Calculated properties

Formula	Space group	Method	E_form [eV/atom]
AgSbF4	C2221	r2SCAN+rVV10	-2.06
Na2ScIO6	R-3	r2SCAN meta-GGA	-1.81